Calculated properties

[transition-state theory on rev-vdW-DF2//r2SCAN+rVV10] amino-functionalized HfO2(001) (monoclinic phase, μ-NH2 coverage 3.8/nm², μ-OH coverage 3.8/nm²), reaction N-H* + Ru(EtCp)2 → N-Ru(EtCp)* + EtCpH (Ru(EtCp)2 = bis(ethylcyclopentadienyl)ruthenium), 1.06 nm² cell, gas at 10 Pa (remark: this method missed its lab check on sticking probabilities; crowded by its periodic images; the slab has a lower form; with estimated vibrations): log10 of the site-normalised net rate (s⁻¹) at 150 °C, parallel reactions not considered = -20.9, log10 of the site-normalised net rate (s⁻¹) at 250 °C, parallel reactions not considered = -17.1, log10 of the site-normalised net rate (s⁻¹) at 350 °C, parallel reactions not considered = -14.5, log10 of the site-normalised net rate (s⁻¹) at 450 °C, parallel reactions not considered = -12.6
[transition-state theory on r2SCAN+rVV10] bare (0001) face of ruthenium, reaction [C4H9S]* + Si(OH)(OtBu)3 → OH* + [C4H9S]Si(OtBu)3 (Si(OH)(OtBu)3 = tris(tert-butoxy)(hydroxy)silane) at a full inhibitor layer of butanethiol (bound by BuSH → C4H9S* + ½ H2; 5.7 per nm²), 1.57 nm² cell, gas at 10 Pa (remark: not checked against measurements; a surface atom is drawn up, over an unknown barrier; an inhibitor lifts off the surface, over an unknown barrier; from a constrained structure, not a true saddle; its electronic state is in doubt; the final products' energy is unknown; with estimated vibrations): log10 of the site-normalised net rate (s⁻¹) at 150 °C, parallel reactions not considered = -92.0, log10 of the site-normalised net rate (s⁻¹) at 250 °C, parallel reactions not considered = -74.8, log10 of the site-normalised net rate (s⁻¹) at 350 °C, parallel reactions not considered = -63.2
[transition-state theory on ωB97M-V//r2SCAN+rVV10] amorphous SiO2 with 4.1 OH per 100 Å² of surface, reaction O-H* + Ta(NtBu)(NMe2)3 → O-Ta(NtBu)(NMe2)2* + HNMe2 (Ta(NtBu)(NMe2)3 = (tert-butylimido)tris(dimethylamido)tantalum) at a full inhibitor layer of (dimethylamino)trimethylsilane (bound by SiMe3(NMe2) + H* → SiC3H9* + C2H7N; 2.8 per nm²), 1.45 nm² cell, gas at 10 Pa (remark: not checked against measurements; from a constrained structure, not a true saddle; one patch of a glass that a learned potential made; the slab has a lower form; with estimated vibrations): log10 of the site-normalised net rate (s⁻¹) at 150 °C, parallel reactions not considered = -17.8, log10 of the site-normalised net rate (s⁻¹) at 250 °C, parallel reactions not considered = -15.2, log10 of the site-normalised net rate (s⁻¹) at 350 °C, parallel reactions not considered = -13.4
[transition-state theory on optB88-vdW//r2SCAN+rVV10] clean TiN(100) surface, reaction [C4H9S]* + CCTBA → [C4H9S]Co2(CO)5(C6H10)* + CO (CCTBA = dicobalt hexacarbonyl tert-butylacetylene) at a full inhibitor layer of butanethiol (bound by BuSH → C4H9S* + ½ H2; 5.6 per nm²), 1.78 nm² cell, gas at 10 Pa (remark: not checked against measurements; from a constrained structure, not a true saddle; its electronic state is in doubt; the final products' energy is unknown; the reference layer relaxed to a lower form; with estimated vibrations): log10 of the site-normalised net rate (s⁻¹) at 150 °C, parallel reactions not considered = -68.6, log10 of the site-normalised net rate (s⁻¹) at 250 °C, parallel reactions not considered = -56.0, log10 of the site-normalised net rate (s⁻¹) at 350 °C, parallel reactions not considered = -47.3
[transition-state theory on optB88-vdW//r2SCAN+rVV10] bare W(110), reaction MoO2Cl2 → MoO2Cl* + Cl* at a full inhibitor layer of aniline (bound by aniline → C6H6N* + ½ H2; 2.7 per nm²), less one molecule per cell,, 1.48 nm² cell, gas at 10 Pa (remark: not checked against measurements; the product can fall back, so it assumes a further step that takes 1 s; with estimated vibrations): log10 of the site-normalised net rate (s⁻¹) at 250 °C, parallel reactions not considered = -3.1, log10 of the site-normalised net rate (s⁻¹) at 400 °C, parallel reactions not considered = -2.4, log10 of the site-normalised net rate (s⁻¹) at 550 °C, parallel reactions not considered = -1.9